compound, case, functional, remark, "reaction energy E_r for occupying the vacant O site from ½N2 (charge state going from 0 to -1, electron chemical potential at the CBM, negative if downhill) [eV]", "reaction energy E_r for occupying the vacant O site from ½N2 (charge state going from +2 to -1, electron chemical potential at the CBM, negative if downhill) [eV]"
nitrogen incorporated in place of oxygen in the amorphous InGaZnO4 network, "on O site, pre-defect bond distances 2.02 Å to Ga and 2.11/2.16/2.29 Å to In", HSE, "a learned potential made the glass; not checked against measurements, and a related check on crystals missed; one site in one model", 0.29, 0.93
single N-for-O substitution in an amorphous oxide with cation composition In:Ga:Zn = 1:1:2, "on O site, pre-defect bond distances 1.83 Å to Ga and 1.95/1.97/2.05 Å to Zn", r²SCAN, "a learned potential made the glass; not checked against measurements, and a related check on crystals missed; one site in one model", 0.06, -0.36